Calculated properties

Co3PdN in Pm-3m, neutral H interstitial, 35-atom cell, from the pure elements | DFT (r2SCAN) | energy of formation: 0.29 eV
Sc3Si5 in P1, neutral Si vacancy (8-fold site), supercell of 32 atoms, under silicon-rich conditions | DFT (r2SCAN) | energy of formation: 0.84 eV
Nb6Ta in I4/mmm, neutral Ta-on-Nb antisite defect (site 2 of 3), supercell of 35 atoms, under tantalum-rich conditions | DFT (r2SCAN) | energy of formation: 0.00 eV
AlCa3Na3P4 in P63mc, neutral P-on-Al antisite defect, 44-site supercell, all Δμ = 0 relative to the elemental phases | r2SCAN+rVV10 (remark: doubtful: it includes the strain energy of another functional's geometry) | energy of formation: 2.75 eV
MnCuIn2S4 in I-42m, neutral In vacancy, 32-site supercell, all Δμ = 0 relative to the elemental phases | r2SCAN+rVV10 | energy of formation: -1.29 eV
Ga3NiRh2Hf3 in P31m, neutral Ga-on-Hf antisite defect, 27-site supercell, all Δμ = 0 relative to the elemental phases | vdW-DF3-opt1 (remark: doubtful: it includes the strain energy of another functional's geometry) | energy of formation: 1.50 eV
Zn2Hg2SeTe3 in P3m1, neutral Zn vacancy (site 2 of 2), 32-site supercell, all Δμ = 0 relative to the elemental phases | rev-vdW-DF2 (remark: doubtful: it includes the strain energy of another functional's geometry) | energy of formation: 1.84 eV
SnGeSi2O8 in P2, neutral Si vacancy (site 1 of 2), 24-atom cell, from the pure elements | DFT-PBEsol | energy of formation: 13.68 eV